DFT-r2SCAN run on zinc metaborate (ZnB2O4) (C2/c) finished: elastic constant (C44) = 137 GPa, elastic constant (C55) = 74.8 GPa, elastic constant (C66) = 39.7 GPa, elastic constant (C15) = -25.8 GPa, elastic constant (C25) = -64.5 GPa, elastic constant (C35) = -66.6 GPa
r²SCAN+U run on FeGeSbO6 (P42nm) finished: energy above hull = 8 meV/atom, density = 6.10 g/cm³, formation energy with spin-orbit coupling = -1.755 eV/atom